Simulation summary

1. gaseous FeOF2⁻, sextet, anion of: difluorooxoiron: ωB97X-D3(BJ) zero point energy (ZPE) 0.151 eV
2. wurtzite-type CoO(0001) surface with a bridging OH coverage of 5.7 nm⁻² (model of the native oxide of Co), reaction Ru(EtCp)2 → C14H17Ru* + H* (by C-H scission, and then H2O leaves to the gas, taking the surface's OH with it; Ru(EtCp)2 = bis(ethylcyclopentadienyl)ruthenium), A = 1.40 nm², P = 10 Pa: transition-state theory on rev-vdW-DF2//r2SCAN+rVV10 (remark: not checked against measurements; other bonds change too; this method nearly closes the oxide's gap) E_a for desorption of the gaseous product (Arrhenius, 250 °C) 1.02 eV, lg(k_des/s⁻¹) for gaseous product desorption, T = 250 °C 7.6
3. pristine Ge(001)(2×1), band of the scissor of SiH2 bonded to Ge and Si (mixed with the antisymmetric deformation of SiH3 bonded to Si; one mode per cell) at the reacting site after the step Si2H6(g) → Si2H5* + H* (at neighbouring atoms of two dimers in one row (bare Ge and bare Ge)), in-plane cell area of 2.6 nm²: GGA-PBEsol (remark: the product may have lower forms) harmonic frequency ω 856 cm^-1
4. Ti substituting for Ni at the Σ9 (221)[1-10] symmetric tilt grain boundary in CsCl-type NiAl, one impurity atom per 0.74 nm²: RPBE (remark: not checked against measurements; the cut leaves faces that lie above the crystal's plain ones) effect of solute on work of separation, per solute atom, Rice-Wang (positive = cohesion-enhancing, negative = embrittling), ground-state solute site on either fracture surface -0.68 eV
5. hydroxylated α-Al2O3(0001), with 15.3 bridging OH per nm², band of the antisymmetric C-H stretch of CH3 bonded to Si (6 modes per cell) at the reacting site after the step O-H* + SiMe3Cl → O-SiMe3* + HCl, 1.4 nm² cell: HSE06-D3(BJ) (remark: the product may have lower forms) average length of the stretching bonds 1.093 angstrom
6. bare RuAl(110) surface, surface Ru atom (bonded to H, 6 Al and 4 Ru; level with the adsorbate-free surface's top heavy atom; one of 2 alike) beside reacted B2H6 (split into B2H4 (on Ru) and 2 × H (on Ru)), adsorbed at an areal density of 1.00/nm²: RPBE ΔSCF on r2SCAN+rVV10 geometries (remark: its lab check passed, but had no case like this; other products may be lower) ΔBE(Ru 3d5/2) vs. the substrate peak -0.08 eV
7. amorphous InGaZnO4 (a-InGaZnO4), In atom (bonded to 6 O; 3.66 Å from the defect) at interstitial H (charge -1; as H on metal; nearest metals Zn at 1.6 Å, Zn at 1.7 Å, Ga at 2.5 Å, Ga at 2.8 Å and In at 3.5 Å): LAK on r2SCAN geometries (remark: such values missed their lab check, which had only other elements; a learned potential made the glass; usually not the lowest form at this charge; includes a lasting rearrangement of the glass) quadrupole coupling constant C_Q of ¹¹⁵In 145 MHz
8. zinc interstitial in amorphous Al3O3N, q = 0, average of the lowest-energy sites of the cells: PBEsol on r2SCAN geometries (remark: not checked against measurements; a learned potential made the glass) E_sol (ref. bulk Zn) 1.95 eV, solution energy relative to a free Zn atom 0.37 eV
9. anatase TiO2:Sb,N (2 Sb replacing Ti, 2 N replacing O, 8-formula-unit cell), lowest-energy atomic arrangement found, Pmm2 after optimization at zero stress: r2SCAN+rVV10 (remark: not checked against measurements) computed band gap 1.8 eV
10. bcc W(100) with one adsorbed F atom per cell, 161 Å² surface cell: LAK + Boltzmann transport (remark: the same calculation in r2SCAN missed its lab check; the bare face reconstructs in this cell) diffusivity of surface scattering, 1 - p (0 if perfectly specular) 0.502, slope of film resistivity versus inverse thickness per surface, thick-film limit 11.51 μΩ cm nm, cross section for diffuse scattering per defect 22.5 Å², Δ(ρt)/n_d with n_d in nm⁻² (clean surface as reference) 5.16 μΩ cm nm
11. h-BN (P63/mmc), interstitial Cl, in the growth that favours it most, with chemical potentials relative to the elements of -1.2 eV for Cl: r2SCAN+rVV10 with HSE06 band edges (remark: a lower state may be missing; not converged with the cell's size; not checked against measurements) formation energy in the +1 charge state with the Fermi level at the valence band maximum 3.17 eV, formation energy in the 0 charge state with the Fermi level at the valence band maximum 4.34 eV, formation energy in the -1 charge state with the Fermi level at the valence band maximum 6.27 eV, midgap formation energy 3.51 eV
12. Sn(HPO4)(OH)4(H2O)²⁻ (aq), octahedral, singlet, ligand bound by 1 phosphoryl O, protonated at phosphoryl O; ligand, in any protonation state: phosphate: ωB97M-V/SMD//B3LYP-D4 with 12 explicit outer waters net intrinsic atomic orbital charge of the outer-sphere water molecules -0.55 e
13. H-covered Si(001)-2×1 with unrebonded SB steps, reaction H* + H* → H2(g) (recombinative desorption) at two neighbouring atoms of a step's edge (Si-H and Ge-H), 4.73 nm² cell: transition-state theory on HSE06-D3(BJ)//r2SCAN+rVV10 with a ωB97M-V cluster correction (remark: r2SCAN+rVV10 missed its lab check on barriers; a spin crossing wasn't calculated; a state with two lone dangling bonds may have a lower, spin-polarized form) log10(k/s⁻¹) at 400 °C -4.4, log10(k/s⁻¹) at 600 °C -0.1, log10(k/s⁻¹) at 800 °C 2.6, log10(k/s⁻¹) at 1000 °C 4.5
14. gaseous Si(nPr)(OMe)2, name: dimethoxo(propyl)silicon: binary-encounter-Bethe (BEB) theory on Hartree-Fock orbitals with an ωB97M-V threshold (remark: not checked against measurements) total electron impact ionisation cross-section at 50 eV 17.9 Å², total electron impact ionisation cross-section at 70 eV 19.2 Å², total electron impact ionisation cross-section at 100 eV 19.0 Å², total electron impact ionisation cross-section at 200 eV 15.3 Å², total electron impact ionisation cross-section at 500 eV 9.07 Å², total electron impact ionisation cross-section at 1000 eV 5.52 Å²
15. hexagonal La2O3 (P-3m1), Mn on La's site, net spin 3 μB at charge +1 and 4 μB at charge 0, in a metastable form at charge 0: HISS (remark: one charge is never the lowest (negative U); the host also self-traps holes; such values missed their lab check) vertical emission energy for radiative capture of a hole by the defect in charge state 0 0.27 eV, vertical hole photoionization energy of the defect in charge state +1 3.60 eV
16. bare Ru(0001), reaction RuO4 → RuO3* + O* at a full inhibitor layer of N,N-dimethylaniline (bound by PhNMe2 → C8H10N* + ½ H2; 1.9 per nm²), less one molecule per cell,, 1.57 nm² cell: optB88-vdW//r2SCAN+rVV10 (remark: not checked against measurements; its electronic state is in doubt) reaction energy to the adsorbed products, relative to the separated reactants -5.14 eV